Simulation summary

According to r2SCAN, glassy SiO2–SrO–Y2O3 (57.1 mol% SiO2, 33 mol% SrO, 9.9 mol% Y2O3) (remark: a learned potential made the glass) has a formation energy of -3.234 eV/atom. At the r²SCAN+D3 level, glassy Se40Te40Si20 (remark: a learned potential made the glass) shows a formation energy of -0.154 eV/atom.